wurtzite-derived cadmium germanium nitride, (010) facet, 13.7 Å thick layer by TASK => calculated energy gap 1.95 eV